With AM05, we obtain for LaRhGe3 (I4mm) a N(E) within ~0.2 eV of E_F of 0.338 states/eV per atom.

Calculations on the Sc-Cd compound ScCd2 (Fd-3m, No. 227) (on the lattice of ScAl2) with DFT (r2SCAN) yield a N(E) within ~0.2 eV of E_F of 0.931 states/eV per atom.

Calculations on Ta3CP2 (R32, No. 155) with DFT-PBE yield a N(E) within ~0.2 eV of E_F of 0.667 states/eV per atom, a polycrystalline shear modulus in the Voigt-Reuss-Hill approximation of 104.0 GPa, a Young's modulus (Voigt–Reuss–Hill average) of 270.1 GPa, an elastic stiffness constant C11 of 315.9 GPa, an elastic stiffness constant C12 of 164.0 GPa and an elastic stiffness constant C13 of 158.5 GPa.

Calculations on Cr2PAs (P-6m2, No. 187) with DFT-PBEsol yield a N(E) within ~0.2 eV of E_F of 0.674 states/eV per atom, a spin polarisation near the Fermi level of 24.78 % and a largest atomic spin magnetic moment of 2.079 Bohr magnetons.

Calculations on the Nb-V-Ga compound NbVGa6 (C2/m, No. 12) with DFT-PBE yield a N(E) within ~0.2 eV of E_F of 0.197 states/eV per atom.

Calculations on the Ca-Zr-Pd-Bi compound CaZrPd4Bi2 (R-3m, No. 166) (at 2 GPa) with DFT-PBE yield a N(E) within ~0.2 eV of E_F of 0.264 states/eV per atom.

With DFT (r2SCAN), we obtain for LaRu2As2 (lanthanum ruthenium arsenide) (I4/mmm, No. 139) (on the lattice of LaRu2Si2) a N(E) within ~0.2 eV of E_F of 0.421 states/eV per atom.

Calculations on Mo with DFT-PBEsol yield a N(E) within ~0.2 eV of E_F of 0.622 states/eV per atom, a Fermi-surface average of v_F of 7.924 10⁵ m/s, a polycrystalline shear modulus in the Voigt-Reuss-Hill approximation of 125.5 GPa, a Young's modulus (Voigt–Reuss–Hill average) of 327.6 GPa, an elastic stiffness constant C11 of 494.8 GPa and an elastic stiffness constant C12 of 173.4 GPa. When it is measured, the shear modulus is 125.6 GPa, the Young's modulus is 331 GPa (wire), the C11 is 463.7 GPa (single crystal, 273 K) and the C12 is 172.92 GPa (bcc).

Calculations on Ge2V2Te5 (P-3m1, No. 164) with DFT (LDA) (remark: doubtful) yield a N(E) within ~0.2 eV of E_F of 0.867 states/eV per atom.

With DFT-PBE, we obtain for PdNi3GeSi3 (Pm) a N(E) within ~0.2 eV of E_F of 0.302 states/eV per atom.

Calculations on VCo2Si6 (vanadium cobalt silicide) (P-3m1, No. 164) with DFT (LDA) yield a N(E) within ~0.2 eV of E_F of 0.394 states/eV per atom.

Calculations on PtPdSi2 (Pmn21) (+1.12% shear strain between [001] and [100]) with RPBE yield a N(E) within ~0.2 eV of E_F of 0.231 states/eV per atom.